Calculated properties

crystal & case & theory & remark & result \\
\hline
gaseous Mo(allyl)3 & name: tris(allyl)molybdenum & binary-encounter-Bethe (BEB) theory on G0W0 levels//ωB97X-D3(BJ) & not checked against measurements & total electron ionization cross section at 8 eV 0.358 Å²; total electron ionization cross section at 10 eV 1.90 Å²; total electron ionization cross section at 12 eV 4.00 Å²; total electron ionization cross section at 15 eV 7.92 Å²; total electron ionization cross section at 20 eV 15.0 Å²; total electron ionization cross section at 30 eV 24.6 Å² \\
gaseous Rh(hfac)(cod) & name: (1,5-cyclooctadiene)(hexafluoroacetylacetonato)rhodium & binary-encounter-Bethe (BEB) theory on Hartree-Fock orbitals with an ωB97M-V threshold & not checked against measurements & total electron ionization cross section at 8 eV 0.0320 Å²; total electron ionization cross section at 10 eV 0.349 Å² \\
gaseous WCp(CO) & name: carbonyl(cyclopentadienyl)tungsten & binary-encounter-Bethe (BEB) theory on G0W0 levels//ωB97X-D3(BJ) & not checked against measurements; a ground state's spin is unsure & total electron ionization cross section at 8 eV 0.234 Å²; total electron ionization cross section at 10 eV 1.37 Å²; total electron ionization cross section at 12 eV 2.85 Å²; total electron ionization cross section at 15 eV 5.14 Å²; total electron ionization cross section at 20 eV 9.54 Å²; total electron ionization cross section at 30 eV 15.7 Å² \\
gaseous Ru(CO)3(NMe3) & name: tricarbonyl(trimethylamine)ruthenium & binary-encounter-Bethe (BEB) theory on G0W0 levels//ωB97X-D3(BJ) & not checked against measurements & total electron ionization cross section at 8 eV 0.216 Å²; total electron ionization cross section at 10 eV 1.31 Å²; total electron ionization cross section at 12 eV 2.54 Å²; total electron ionization cross section at 15 eV 4.49 Å²; total electron ionization cross section at 20 eV 9.97 Å²; total electron ionization cross section at 30 eV 18.3 Å² \\